First-principles data

According to PBEsol, AgSr$_{2}$O$_{2}$Br (R$\bar{3}$m) has a softest optical mode frequency at q = 0 (negative if unstable) of 53.43 1/cm, an average lattice thermal conductivity at 300 K of 3.838 W/(m K), a κ$_{L}$ perpendicular to c at 300 K of 4.009 W/(m K), a lattice thermal conductivity κ$_{L}$ along c at 300 K of 3.494 W/(m K) and a direction-averaged lattice contribution to the thermal conductivity at 300 K with every element isotopically pure of 3.870 W/(m K).